Q: What does RPBE//rev-vdW-DF2 give for the reaction Ta(Cp)* → Ta(cyclo[CCHCHCHCH])* + H* on Si-terminated TaSi2(10-12) precovered with 11.8 Si per nm² (1.53 nm² cell) (remark: this method puts whole depositions too far uphill)?
A: The reaction energy (each species adsorbed separately) is 0.40 eV.

Q: What does rev-vdW-DF2//r2SCAN+rVV10 give for the reaction Co(C5H5)(CO)* → Co(C5H5)* + CO* (further dissociation; following CoCp(CO)2 → Co(C5H5)(CO)* + CO*; the grafted Co is bonded to four Ta of the surface) on clean Ta(110) (1.23 nm² slab cell) (remark: not checked against measurements)?
A: The reaction energy is -0.08 eV.

Task: estimate the r2SCAN+rVV10 result for the etch step SF4(g) → 2 F (each on 1 Al) + SF2 (on 1 N), with the surface's Al-N formed, and Al-N parted (SF4 breaking its S-F bond) on bare AlN(10-10) (0.93 nm² cell) (remark: not checked against measurements; crowded by its periodic images).
Answer: reaction energy (from the separated reactants to the product) -6.06 eV

Task: estimate the RPBE//r2SCAN+rVV10 result for the etch step H(g) → H (on the site's neighbour Ge), with the surface's Ge-Ge parted (the first reaction of H• near the Ge-Ge back bond of (*Ge)(*Si)(*SiH)GeH) on Si0.5Ge0.5(100)-(2×1):H (one H per dimer atom) (near the site: one Ge that starts bonded to Si at 2.38, Ge at 2.44, Ge at 2.44 and Ge at 2.46 Å, 1.22 nm² cell) (remark: not checked against measurements; one random arrangement of the alloy).
Answer: reaction energy (from the separated reactants to the product) -0.97 eV

Q: What does RPBE//rev-vdW-DF2 give for the CH2CCHC* → CHCCHC* + H* step on the (101) face of Al/Cu-terminated θ-CuAl2 (remark: not checked against measurements)?
A: The reaction energy (each species adsorbed separately) is 0.78 eV.

Task: estimate the r2SCAN+rVV10 result for the etch step (*Ge)GeF3 + H(g) → *Ge• + GeHF3(g) (H• breaking the last Ge-Ge back bond; once the site has reacted with 2 F2) on Ge(110) with one F on each top Ge atom (lateral cell area of 1.36 nm²) (remark: not checked against measurements; other bonds change too).
Answer: reaction energy (from the separated reactants to the separated products) -1.58 eV, reaction energy (from the separated reactants to the adsorbed products, before desorption) -2.28 eV and desorption energy of the gaseous product 0.71 eV

Q: What does RPBE//rev-vdW-DF2 give for the reaction Hhfac* → hfac* + H* on Al/Cu-terminated η2-CuAl(001) (axes b < c < a) (Hhfac: hexafluoroacetylacetone (enol), hfac: hexafluoroacetylacetonate) (remark: not checked against measurements)?
A: The reaction energy (each species adsorbed separately) is -0.30 eV.

Task: estimate the HSE06-D3(BJ)//r2SCAN+rVV10 result for the reaction GaCl3(g) → GaCl2* + Cl* (dissociative adsorption; GaCl2 goes to the In atom and Cl to the N atom) at two bonded surface atoms (bare In and bare N) on clean InN(11-20) surface (1.40 nm² slab cell) (remark: not checked against measurements; other bonds change too).
Answer: reaction energy (from the separated reactants to the product) -2.11 eV

Q: What does r2SCAN+rVV10 give for the etch step *OH + *OH → *O + H2O(g) (H2O forming from OH and a neighbouring OH; once the site has reacted with 2 HF) on uncovered monoclinic WO3 (001) (lateral cell area of 1.08 nm²) (remark: not checked against measurements; the initial surface may have a lower form)?
A: The reaction energy (to the separated products) is 1.96 eV and the reaction energy (to the adsorbed products, before desorption) is -0.28 eV.

Task: estimate the rev-vdW-DF2//r2SCAN+rVV10 result for the reaction O-H* + O-Ta(NtBu)(NMe2)2* → (O)2Ta(NtBu)(NMe2)* + HNMe2 (later ligand exchange; following O-H* + Ta(NtBu)(NMe2)3 → O-Ta(NtBu)(NMe2)2* + HNMe2; the grafted Ta is bonded to one O of the surface) on amorphous SiO2 with 4.1 OH per nm² (1.45 nm² cell) (remark: not checked against measurements; may be largely strain; one patch of a glass that a learned potential made).
Answer: reaction energy (to the separated products) 0.41 eV, reaction energy (to the adsorbed products, before desorption) -0.38 eV and desorption energy of the gaseous product 0.79 eV

Q: What does optB88-vdW//rev-vdW-DF2 give for F atom transfer from adsorbed AlFI2 to the Al-terminated NiAl(100) surface, leaving AlI2* (remark: this method puts whole depositions too far uphill; an adsorbate has partly split)?
A: The reaction energy (each species adsorbed separately) is -0.06 eV.

Q: What does optB88-vdW//rev-vdW-DF2 give for the dissociation of adsorbed SiH into adsorbed H and Si on the Co/Si-terminated CoSi2(110) surface (remark: not checked against measurements)?
A: The reaction energy (each species adsorbed separately) is 0.27 eV.